DFT results

[PET-OMAD-S (machine-learned potential)] monoclinic ordered Sn0.5Ge0.125Si0.375 (Pm), -3% uniaxial deformation along [010]: ΔE vs. the undeformed cell = 5.154 meV atom⁻¹, uniaxial normal stress (compression negative) = -2.013 GPa
[GGA-PBEsol] cubic potassium fluoride (KF) (Fm-3m), -1% uniaxial deformation along [001]: ΔE vs. the undeformed cell = 0.572 meV atom⁻¹, uniaxial normal stress (compression negative) = -0.716 GPa
[GGA-PBE] orthorhombic SnTiBa2O6 (Pmm2), (100) in-plane biaxial strain of -1.2%: ΔE vs. the undeformed cell = 3.424 meV atom⁻¹, mean in-plane stress σ_∥ (positive = tensile) = -3.100 GPa
[PET-MAD-S 1.6 (machine-learned potential)] monoclinic ordered Ta0.2Nb0.8N (Cm), uniaxially strained by -3% along [001], zero transverse strain: ΔE vs. the undeformed cell = 18.38 meV atom⁻¹, uniaxial normal stress (compression negative) = -18.68 GPa
[PET-MAD-S 1.6+D3(BJ) (machine-learned potential)] Ga4Al2SbPAs4 (C2), +2% biaxial strain in the (001) plane: ΔE vs. the undeformed cell = 5.854 meV atom⁻¹, mean in-plane stress σ_∥ (positive = tensile) = 2.009 GPa
[DFT-LDA] SnTiS2Se2 (P3m1), -1% biaxial strain in the (0001) plane: ΔE vs. the undeformed cell = 2.213 meV atom⁻¹, mean in-plane stress σ_∥ (positive = tensile) = -1.530 GPa
[LAK] CdHgSSe (R3m), +2.4% uniaxial strain along [0001], other dimensions held: ΔE vs. the undeformed cell = 4.170 meV atom⁻¹, uniaxial normal stress (compression negative) = 2.023 GPa
[PET-OMat-S+D3(BJ) (machine-learned potential)] monoclinic ordered Ta0.5Nb0.5P (Pc), (001) in-plane biaxial strain of +1%: ΔE vs. the undeformed cell = 4.070 meV atom⁻¹, mean in-plane stress σ_∥ (positive = tensile) = 4.023 GPa
[GGA-PBE] GST124 (GeSb2Te4), free-standing 2D crystal, isotropic in-plane strain of +2%: ΔE vs. the undeformed cell = 5.332 meV atom⁻¹, mean in-plane stress (σ_xx + σ_yy)/2 (negative in compression) = 2.007 N/m
[SevenNet-0 (machine-learned potential)] α-vanadium pentoxide, +3% equibiaxial strain in (100), other strain components zero (remark: doubtful: it relaxed to a cell whose proportions differ from the given one's by over 8%): ΔE vs. the undeformed cell = 7.258 meV atom⁻¹, mean in-plane stress σ_∥ (positive = tensile) = 2.587 GPa
[PET-OMAD-S (machine-learned potential)] hexagonal molybdenum mononitride (MoN) (P63/mmc), -2.4% equibiaxial strain in (0001), other strain components zero: ΔE vs. the undeformed cell = 28.51 meV atom⁻¹, mean in-plane stress σ_∥ (positive = tensile) = -20.74 GPa
[PET-OMat-S (machine-learned potential)] monoclinic Zn5CdS3Se3 (Cm), (100) in-plane biaxial strain of +3%: ΔE vs. the undeformed cell = 13.78 meV atom⁻¹, mean in-plane stress σ_∥ (positive = tensile) = 3.074 GPa
[PET-OMAD-S (machine-learned potential)] face-centered cubic palladium, (001) in-plane biaxial strain of -2%: ΔE vs. the undeformed cell = 3.492 meV atom⁻¹, mean in-plane stress σ_∥ (positive = tensile) = -2.119 GPa
[SevenNet-0 (machine-learned potential)] calcite-type manganese carbonate, +3% shear, axes [0001] and [11-20] (remark: not the ground state): ΔE vs. the undeformed cell = 0.908 meV atom⁻¹, shear stress σ_s = 0.902 GPa
[EAM (force field)] hcp copper, +1% uniaxial deformation along [11-20]: ΔE vs. the undeformed cell = 0.429 meV atom⁻¹, uniaxial normal stress (compression negative) = 1.135 GPa
[MEAM (force field)] orthorhombic Ni2FeMn (Pmm2), -3.6% uniaxial deformation along [100]: ΔE vs. the undeformed cell = 11.42 meV atom⁻¹, uniaxial normal stress (compression negative) = -9.285 GPa